Simulation summary

crystal	case	theory	remark	In 3d binding energy relative to the average for indium in the defect-free film [eV]
low-density amorphous InGaZnO4 (4.75 g/cm³)	In atom (neighbours O at 2.07, 2.09, 2.09, 2.11 and 2.26 Å; nearest metal Ga at 3.34 Å; 2.65 Å from the defect) at interstitial H (charge +1; as a hydroxyl; nearest metals In at 2.5 Å, In at 2.5 Å, Zn at 2.6 Å, In at 2.7 Å and In at 2.7 Å)	LAK ΔSCF on r2SCAN geometries	not checked against measurements; a learned potential made the glass; without the cell's charged background, about 0.2 eV higher per unit of positive charge	0.20